Computed values

Ni1 Pd1 Si1 Ti1 (F$\bar{4}$3m, No. 216) by DFT (PBEsol) => D(E) averaged from about 0.2 eV below to about 0.2 eV above E$_F$ 0.638 states/eV per atom, average Fermi velocity 3.090 10⁵ m/s, unscreened plasma energy averaged over polarisation directions 3.605 eV, direction-averaged ρλ 12.91 10⁻¹⁶ Ω m²
C1 Ge3 Si2 Sn2 (Amm2, No. 38) by DFT (LDA) => D(E) averaged from about 0.2 eV below to about 0.2 eV above E$_F$ 0.142 states/eV per atom, shear modulus (VRH average) 45.10 GPa, Hill-averaged Young's modulus 113.9 GPa, Voigt-Reuss-Hill Poisson ratio ν$_{VRH}$ 0.262, empirically predicted hardness H$_V$ 6.811 GPa, polycrystalline P-wave velocity 5.141 km/s
N4 Nb1 Ti2 Zr1 (Pmm2, No. 25) by DFT (LDA) => D(E) averaged from about 0.2 eV below to about 0.2 eV above E$_F$ 0.458 states/eV per atom
Ti3O (R-3c) by DFT (r2SCAN) => D(E) averaged from about 0.2 eV below to about 0.2 eV above E$_F$ 0.505 states/eV per atom
B4 In1 Ti3 (Pmmm, No. 47), on the lattice of Sc3InB4 by vdW-DF-cx => D(E) averaged from about 0.2 eV below to about 0.2 eV above E$_F$ 0.445 states/eV per atom
Al2 Fe1 In1 (I4/mmm, No. 139) by DFT (LDA) => D(E) averaged from about 0.2 eV below to about 0.2 eV above E$_F$ 0.731 states/eV per atom, average Fermi velocity 2.826 10⁵ m/s, maximum site-projected spin moment 0.031 μB
MgIrZn (Amm2) by r2SCAN+SOC => D(E) averaged from about 0.2 eV below to about 0.2 eV above E$_F$ 0.262 states/eV per atom
Ge2 La1 Ni1 Si1 (I4mm, No. 107) by r2SCAN+rVV10 => D(E) averaged from about 0.2 eV below to about 0.2 eV above E$_F$ 0.229 states/eV per atom, unscreened plasma energy averaged over polarisation directions 4.705 eV, Drude ħω_p (ab-plane component) 5.438 eV, c-axis Drude plasma frequency 2.695 eV, direction-averaged ρλ 19.56 10⁻¹⁶ Ω m², ρλ figure of merit for basal-plane transport 15.14 10⁻¹⁶ Ω m²
Fe2 Pd3 Zn1 (P4/mmm, No. 123) by WC => D(E) averaged from about 0.2 eV below to about 0.2 eV above E$_F$ 0.569 states/eV per atom, DOS spin polarization near E$_F$ -52.62 %, maximum site-projected spin moment 3.029 μB
Sc3RuRh2Ga3 (P-62m) by MS2 => D(E) averaged from about 0.2 eV below to about 0.2 eV above E$_F$ 0.721 states/eV per atom
Ga1 Pd1 Rh1 Zn1 (F$\bar{4}$3m, No. 216) by WC => D(E) averaged from about 0.2 eV below to about 0.2 eV above E$_F$ 0.469 states/eV per atom, average Fermi velocity 5.055 10⁵ m/s
C1 Ge2 Si5 (P3m1, No. 156), +1.5% shear strain between [11-20] and [1-100] by rSCAN => D(E) averaged from about 0.2 eV below to about 0.2 eV above E$_F$ 0.057 states/eV per atom
Al1 Cu1 Pt1 Rh1 (Pmmm, No. 47) by hybrid DFT (HSE06) => D(E) averaged from about 0.2 eV below to about 0.2 eV above E$_F$ 0.236 states/eV per atom, average Fermi velocity 5.997 10⁵ m/s, shear modulus (VRH average) 83.01 GPa, Hill-averaged Young's modulus 219.8 GPa, Voigt-Reuss-Hill Poisson ratio ν$_{VRH}$ 0.324, polycrystalline P-wave velocity 5.131 km/s
LaCoSi (I41md), on the lattice of LaPdSi by WC => D(E) averaged from about 0.2 eV below to about 0.2 eV above E$_F$ 1.167 states/eV per atom
Ir2 La1 Zn2 (I4/mmm, No. 139) by WC => D(E) averaged from about 0.2 eV below to about 0.2 eV above E$_F$ 0.438 states/eV per atom
Ag1 Ba2 Fe1 O6 (Fm$\bar{3}$m, No. 225) by PBEsol+SOC (remark: not the ground state) => D(E) averaged from about 0.2 eV below to about 0.2 eV above E$_F$ 0.562 states/eV per atom, maximum site-projected spin moment 2.372 μB, max. abs. orbital moment on a single atom 0.008 μB
Au2 In1 Pd1 (I$\bar{4}$m2, No. 119) by LDA (VWN) => D(E) averaged from about 0.2 eV below to about 0.2 eV above E$_F$ 0.402 states/eV per atom, average Fermi velocity 8.535 10⁵ m/s
D022 MoNi$_3$ (I4/mmm, No. 139) by DFT (LDA) => D(E) averaged from about 0.2 eV below to about 0.2 eV above E$_F$ 0.758 states/eV per atom, average Fermi velocity 3.073 10⁵ m/s
LaGa2Ge2 (I4/mmm) by r2SCAN+D3(BJ)-ATM => D(E) averaged from about 0.2 eV below to about 0.2 eV above E$_F$ 0.345 states/eV per atom
Ni1 Ru2 W1 (P4/mmm, No. 123), +1% uniaxial strain along [001] by r2SCAN-L => D(E) averaged from about 0.2 eV below to about 0.2 eV above E$_F$ 0.625 states/eV per atom, average Fermi velocity 4.394 10⁵ m/s, E(ε) − E(0) 0.826 meV/atom, uniaxial tensile stress (negative in compression) 2.206 GPa
S1 Sc4 (R$\bar{3}$m, No. 166), at 2 GPa by hybrid DFT (HSE06) => D(E) averaged from about 0.2 eV below to about 0.2 eV above E$_F$ 0.927 states/eV per atom
Ag1 Sb3 (P4/mmm, No. 123) by PBEsol+D3(BJ) => D(E) averaged from about 0.2 eV below to about 0.2 eV above E$_F$ 0.470 states/eV per atom, average Fermi velocity 9.440 10⁵ m/s
Ni3 Rh2 (Immm, No. 71), -0.5% biaxial strain in the (100) plane by optB88-vdW => D(E) averaged from about 0.2 eV below to about 0.2 eV above E$_F$ 1.979 states/eV per atom, DOS spin polarization near E$_F$ -4.56 %, maximum site-projected spin moment 0.443 μB
VPt (P4/mmm) by TM => D(E) averaged from about 0.2 eV below to about 0.2 eV above E$_F$ 0.674 states/eV per atom, average Fermi velocity 4.617 10⁵ m/s
Bi4 Ga4 In1 P1 (R3m, No. 160) by hybrid DFT (HSE06) => D(E) averaged from about 0.2 eV below to about 0.2 eV above E$_F$ 0.081 states/eV per atom
Hf3 Se4 Te2 (C2/m, No. 12), -3% biaxial strain in the (100) plane by r2SCAN+D3(BJ) => D(E) averaged from about 0.2 eV below to about 0.2 eV above E$_F$ 0.108 states/eV per atom, E(ε) − E(0) 12.20 meV/atom, mean in-plane normal stress in the tension-positive convention -2.227 GPa
Ag1 W1 Zn2 (P4/mmm, No. 123) by DFT (PBEsol) => D(E) averaged from about 0.2 eV below to about 0.2 eV above E$_F$ 0.297 states/eV per atom, stiffness matrix element C11 338.5 GPa, stiffness matrix element C12 60.15 GPa, stiffness matrix element C13 117.9 GPa, stiffness matrix element C33 195.7 GPa, stiffness matrix element C44 74.11 GPa
Al1 Ta8 (I4/mmm, No. 139), +1% biaxial strain in the (001) plane, other dimensions held by r2SCAN+SOC => D(E) averaged from about 0.2 eV below to about 0.2 eV above E$_F$ 1.010 states/eV per atom, E(ε) − E(0) 4.701 meV/atom, mean in-plane normal stress in the tension-positive convention 3.957 GPa
Li1 Ru1 (P$\bar{6}$m2, No. 187) by DFT (PBEsol) => D(E) averaged from about 0.2 eV below to about 0.2 eV above E$_F$ 0.859 states/eV per atom, average Fermi velocity 5.187 10⁵ m/s, unscreened plasma energy averaged over polarisation directions 7.973 eV, Drude ħω_p (ab-plane component) 9.756 eV, c-axis Drude plasma frequency 0.578 eV, direction-averaged ρλ 5.404 10⁻¹⁶ Ω m²
Ge1 Ti3 (Pm$\bar{3}$m, No. 221) by DFT (LDA) => D(E) averaged from about 0.2 eV below to about 0.2 eV above E$_F$ 1.355 states/eV per atom, average Fermi velocity 2.322 10⁵ m/s
Ni1 Si2 Zr2 (Immm, No. 71) by DFT (r2SCAN) => D(E) averaged from about 0.2 eV below to about 0.2 eV above E$_F$ 0.642 states/eV per atom
Li3Zn (I4/mmm), on the lattice of Pd3Zn by OFR2 => D(E) averaged from about 0.2 eV below to about 0.2 eV above E$_F$ 0.362 states/eV per atom, average Fermi velocity 8.580 10⁵ m/s